Calculated properties

DFT-PBEsol gives IrPd [Pmmm] (3 + 3 superlattice) a mean distance from Ir to its 12 nearest neighbours of 2.710 Å.